crystal, symmetry, system, theory, remark, ¹⁷O Fermi contact term [MHz], anisotropic ¹⁷O hyperfine coupling constant b (A∥ = a + 2b) [MHz]
alpha-quartz SiO2, P3221, "Sn on Si's site next to interstitial H, charge 0, spin 1/2, about C1 symmetry, nucleus: O with 1 Si at 1.60 Å and 1 Sn at 2.01 Å, 2.01 Å from the atom with the most spin", r2SCAN on HSE06 geometries, in a test radical the isotropic part was over 25% off the all-electron value, -77.2, -22.6